Computed values

Zirconium on the germanium site in Ge4Se3S [P-1] (site 2i at 0.24 0.62 0.62, in the growth that favours it most) was studied in r2SCAN+rVV10 with HSE06 band edges (remark: further charges may be stable), where its defect formation energy with EF halfway between the VBM and CBM equals 2.38 eV.
A (100) slab of TaSe4 [P4/mcc] (top layer Se, then Se and Ta) was studied in r2SCAN meta-GGA, where its scalar surface stress ½ Tr f (positive if tensile) equals 0.0 N/m.
Within r2SCAN meta-GGA, a (210) slab of barite-type SrSO4 (top layer O, then O and SrSO2) is found to have a vertical relaxation of surface oxygen (negative towards the centre of the slab) of 0.22 angstrom.
Within r2SCAN+rVV10 with HSE06 band edges, antimony on the selenium site in ZrSe3 [P21/m] (site 2e at 0.61 0.25 0.83) is found to have a no. of unpaired electrons for defect charge +3 of 0.00, a no. of unpaired electrons for defect charge +2 of 1, a no. of unpaired electrons for defect charge +1 of 0.00, a no. of unpaired electrons for defect charge 0 of 1 and a no. of unpaired electrons for defect charge -1 of 0.00.
Within r2SCAN meta-GGA, a random alloy of Ti0.5Sn0.5S2 [Fd-3m] is found to have a formation energy per atom of -0.94 eV/atom.
A (111) slab of B1 ScSe (top layer a half-occupied layer of Se, then Sc) was studied in r2SCAN meta-GGA, where its scalar surface stress ½ Tr f (positive if tensile) equals 1.5 N/m.
Within r2SCAN+rVV10 with HSE06 band edges, strontium on the silver site in Ag3K3As2 [R-3m] (in the growth that favours it most) is found to have a formation energy in the +1 charge state with the Fermi level at the valence band maximum of 1.46 eV, a formation energy in the 0 charge state with the Fermi level at the valence band maximum of 2.89 eV and a formation energy in the -1 charge state with the Fermi level at the valence band maximum of 5.12 eV.
A complex of yttrium on the aluminum site and scandium on the aluminum site in wurtzite AlN was studied in r2SCAN meta-GGA, where its lowest energy found relative to the nearest-neighbour configuration for defects 4.37 Å apart in charge state 0 equals -0.03 eV.
The (010) surface of ZnInGaO4 [Cmcm] (ending in half a plane of In2O4 over ZnGa, from the bulk band edges) was studied in HSE06 hybrid DFT, where its CBM depth below vacuum equals 4.97 eV.
A (110) slab of defect chalcopyrite Ga2CdTe4 (top layer a half-occupied layer of CdGa, then Te) was studied in r2SCAN+rVV10, where its unoccupied surface-state depth (Ec − Ess) equals 0.21 eV and its scalar surface stress ½ Tr f (positive if tensile) equals 0.7 N/m.
Fluorine on the oxygen site in Cu2BiLaO2Se2 [P4mm] was studied in HSE06 hybrid DFT, where its trap level Et − Ev (0/+) equals 1.01 eV and its trap depth Ec − Et (0/+) equals 0.00 eV.
Within r2SCAN meta-GGA, a (112) slab of tetragonal Mn3Ge [I4/mmm] (top layer Mn3Ge, then Mn3Ge) is found to have a vertical relaxation of surface germanium (negative towards the centre of the slab) of 0.21 angstrom.